Y₂ScNiCu₂Al₃ (Amm2) | r²SCAN | formation enthalpy: -0.5 eV/atom
PtNiSe₄ (C2/m) | r2SCAN+D3(BJ) | formation enthalpy: -0.4 eV/atom
Cu₂ZnSnSe₂Te₂ (Fmm2) | PET-OMAD-S (machine-learned potential) | formation enthalpy: -0.2 eV/atom
Sc₄P₃S (Cmmm) | PBEsol | formation enthalpy: -1.7 eV/atom
Mo₂Co₃Ag (P6̄m2) | r²SCAN | formation enthalpy: 0.4 eV/atom
GaO (Immm) | PBEsol+D3 | formation enthalpy: -1.6 eV/atom
CaPb₃Te₂Br₄ (Pm) | r²SCAN (remark: doubtful: it includes the strain energy of another functional's geometry) | formation enthalpy: -1.2 eV/atom
In5Ga2P5As2 (R3m) | SCAN+rVV10 (remark: doubtful: it includes the strain energy of another functional's geometry) | formation enthalpy: -0.3 eV/atom
ScTaB₄ (Immm) | PBEsol | formation enthalpy: -1.0 eV/atom
In₃P₂Sb (Cm) | HSE06 | formation enthalpy: -0.2 eV/atom
Sc₃Zn₂In (P4/mmm) | SevenNet-0 (machine-learned potential) | formation enthalpy: -0.4 eV/atom
TaNiSi (P-6m2) | RPA@r2SCAN | formation enthalpy: -0.5 eV/atom